Simulation summary

Crystal, Space group, Theory, Remark, Result
orthorhombic Y2NI2F, No. 49, vdW-DF3-opt2, -, theoretical electronic band gap 2.81 eV
monoclinic K3NiO3, No. 11, r²SCAN, the magnetic order is undecided, highest magnetic moment on any atom 1.67 μ_B; magnetisation μ0M 0.25 T; ferromagnetic stabilization energy relative to the lowest competing magnetic order 1 meV per magnetic atom
TmCu2In, Fm-3m, r²SCAN, -, formation enthalpy -0.38 eV atom⁻¹
TaWB2, Amm2, r²SCAN, -, shear modulus μ 216.1 GPa; Young's modulus 532 GPa